Computed values

DFT-r2SCAN gives Ta3Mo2Os (Cmmm) a bulk modulus B of 264 GPa.